We ran BEEF-vdW on rev-vdW-DF2 geometries on an ordered monolayer of the alkyne C14H26 (R-C≡CH → RCC* + ½ H2, R = dodecyl) on bare Cu(111) (5.21 molecules per nm², 2 per cell) (remark: this kind of calculation missed its lab check; such changes were mostly too negative) and found that its work function change upon coating is -1.80 eV. We ran r2SCAN+rVV10 on rev-vdW-DF2 geometries on an ordered monolayer of the carboxylic acid C5H10O2 (R-COOH → RCOO* + H*, R = butyl, H* on a surface anion) on alpha-phase Al2O3 with a clean exposed (0001) plane (3.41 molecules per nm², 2 per cell) (remark: this kind of calculation missed its lab check; such changes were mostly too negative; a surface atom has sunk, which raises the work function, and another form may be as low) and found that its work function shift ΔΦ on coating (vacuum-level step, excluding band bending) is 0.61 eV. We ran r2SCAN+rVV10 on rev-vdW-DF2 geometries on an ordered monolayer of the thiol C12H10S (R-SH → RS* + H*, R = biphenyl-4-yl, H* on a surface anion) on bare monoclinic HfO2(-111) (2.29 molecules per nm², 1 per cell) (remark: this kind of calculation missed its lab check; such changes were mostly too negative) and found that its work function shift ΔΦ on coating (vacuum-level step, excluding band bending) is -0.63 eV. We ran BEEF-vdW on rev-vdW-DF2 geometries on an ordered monolayer of the alkyne C14H26 (R-C≡CH → RCC* + ½ H2, R = dodecyl) on bare W(110) (4.04 molecules per nm², 2 per cell) (remark: this kind of calculation missed its lab check; such changes were mostly too negative) and found that its work function change upon coating is -1.03 eV. We ran BEEF-vdW on rev-vdW-DF2 geometries on an ordered monolayer of the alcohol C8H18O (R-OH → RO* + ½ H2, R = octyl) on (0001) face of bare ruthenium (5.29 molecules per nm², 1 per cell) (remark: this kind of calculation missed its lab check; such changes were mostly too negative) and found that its work function change upon coating is -2.02 eV. When an ordered monolayer of the thiol C11H22S (R-SH → RS* + ½ H2, R = undec-10-enyl) on (110) face of bare molybdenum (4.09 molecules per nm², 2 per cell) is calculated with rev-vdW-DF2 (remark: this kind of calculation missed its lab check; such changes were mostly too negative), the work function change upon coating is -1.68 eV.